Calculated properties

RPBE run on regular Si-O bond near the interface of SiO₂ on Si₀.₇₅Ge₀.₂₅(001) strained to Si, 0.8 Å into the amorphous SiO2 from interface 1, total charge 0, reaction: among the atoms of Si-O + HCl, a step that breaks Cl-H and forms Si-Cl and O-H (remark: one path at one site in one model; a more direct path may be much lower; not checked against measurements) finished: forward energy barrier = 1.19 eV, reverse barrier = 0.06 eV
r2SCAN run on near-interface Si dangling bond with two Si and one Ge back-bonds at SiO₂ on Si-strained Si₀.₅Ge₀.₅(001), 0.8 Å into the Si0.5Ge0.5 from interface 2, total charge 0, reaction: Si-H + H′2 → Si-H′ + HH′ (remark: one path at one site in one model; the same calculation in HSE06 missed its lab check) finished: forward energy barrier = 2.34 eV, reverse barrier = 1.96 eV, total-energy change from initial to final state = 0.38 eV
HSE06 run on an O vacancy near the interface of SiO2 on Ge(001), 0.5 Å into the amorphous SiO2 from interface 1, total charge 0, reaction: Si-Ge + H2 → Si-H + H-Ge (remark: one path at one site in one model; an end point may not be fully relaxed; may include a change elsewhere in the stack; more than one step, with one saddle converged; the path dips below its start; the reactants have a lower arrangement; not checked against measurements) finished: forward energy barrier = 1.00 eV
HSE06 run on Si_2O≡Si dangling bond near the Si(001)/HfO₂ interface, 0.4 Å into the Si from interface 1, the upper (001) face of Si against HfO2, total charge 0, reaction: Si-F + H2O → Si-OH + HF (remark: one path at one site in one model; an end point may not be fully relaxed; more than one step, with one saddle converged; not checked against measurements) finished: forward energy barrier = 0.74 eV
HSE06 run on gallium dangling bond back-bonded to three nitrogen atoms near the interface of SiO₂ on polar Al₀.₂₅Ga₀.₇₅N faces, 0.6 Å into the Al0.25Ga0.75N from interface 1, the metal face, (0001), of Al0.25Ga0.75N against SiO2, total charge 0, reaction: among the atoms of Ga-Cl + H2O, a step that breaks Al-Cl and forms Al-O (remark: one path at one site in one model; a more direct path may be much lower; the reactants have a lower arrangement; not checked against measurements) finished: forward energy barrier = 0.32 eV
r2SCAN run on vacant O site near the boundary between HfO₂/SiO₂ and a Si₀.₇₅Ge₀.₂₅(001) layer constrained to the in-plane Si lattice constant, 0.3 Å into the Si0.75Ge0.25 from interface 1, the upper (001) face of Si0.75Ge0.25 against SiO2, total charge 0, reaction: Si-Si + H2S → Si-SH + H-Si (remark: one path at one site in one model; an end point may not be fully relaxed; more than one step, with one saddle converged; not checked against measurements) finished: forward energy barrier = 1.69 eV
RPBE run on V_O near the m-HfO₂(001)/a-SiO₂ interface, 6.0 Å into the amorphous SiO2 from interface 1, total charge 0, reaction: Si-Si + HCl → Si-Cl + H-Si (remark: one path at one site in one model; the reactants have a lower arrangement; not checked against measurements) finished: forward energy barrier = 1.25 eV, total-energy change from initial to final state = -0.54 eV
HISS run on V_O centre in the near-interface region of Al₂O₃ on cation-terminated In₀.₅Ga₀.₅As(001), 1.0 Å into the amorphous Al2O3 from interface 1, the upper cation-terminated (001) face of In0.5Ga0.5As against Al2O3, total charge 0, reaction: the O vacancy + H2 → 2 H on its cations (remark: one path at one site in one model; not checked against measurements) finished: forward energy barrier = 0.43 eV, reverse barrier = 1.94 eV, total-energy change from initial to final state = -1.51 eV
HISS run on an As dangling bond (backed by two Ga) near the interface of Al2O3 on As-terminated GaAs(001), 0.7 Å into the GaAs from interface 1, the upper As-terminated (001) face of GaAs against Al2O3, total charge 0, reaction: As-H + H′2 → As-H′ + HH′ (remark: one path at one site in one model; an end point may not be fully relaxed; more than one step, with one saddle converged; the path dips below its start; not checked against measurements) finished: forward energy barrier = 1.38 eV
HSE06 run on oxygen vacancy (V_O) in the vicinity of the β-Ga₂O₃(-201)/amorphous SiO₂ interface, 6.1 Å into the β-Ga2O3 from interface 1, total charge 0, reaction: the O vacancy + H2 → 2 H on its cations (remark: one path at one site in one model; the H2 is bound to the site; not checked against measurements) finished: forward energy barrier = 0.06 eV, reverse barrier = 1.69 eV, total-energy change from initial to final state = -1.63 eV
HISS run on Si_2O≡Si dangling bond near the Si(001)/SiO₂ interface, 1.2 Å into the Si from interface 1, total charge +1, reaction: Si-H + H on an anion → bare Si + H2 (remark: one path at one site in one model; the reactants have a lower arrangement; the same calculation in HSE06 missed its lab check) finished: forward energy barrier = 1.06 eV, total-energy change from initial to final state = 0.42 eV
r²SCAN+rVV10 run on an O vacancy near the interface of SiO2 on the polar faces of 4H-SiC (model 4), 5.1 Å into the amorphous SiO2 from interface 1, the Si face, (0001), of 4H-SiC against SiO2, total charge 0, reaction: Si-Si + a free H atom → Si• + H-Si, or a bridge of H (remark: one path at one site in one model; may include a change elsewhere in the stack; the start is hardly a minimum; not checked against measurements) finished: forward energy barrier = 0.03 eV, total-energy change from initial to final state = -2.33 eV
HSE06 run on germanium dangling bond back-bonded to three germanium atoms near the interface of GeO₂ with Ge(110), 0.8 Å into the Ge from interface 2, total charge 0, reaction: Ge• + H2 → Ge-H + H (remark: one path at one site in one model; the released atom ends up bonded, not free; not checked against measurements) finished: forward energy barrier = 1.30 eV, reverse barrier = 0.89 eV, total-energy change from initial to final state = 0.41 eV
RPBE run on a Ge dangling bond (backed by three Ge) near the interface of Al2O3 on Ge(001), 0.7 Å into the Ge from interface 1, the upper (001) face of Ge against Al2O3, total charge 0, reaction: Ge-H → H in one of that atom's back bonds (remark: one path at one site in one model; a route with other bond changes is lower; not checked against measurements) finished: forward energy barrier = 0.82 eV, reverse barrier = 0.50 eV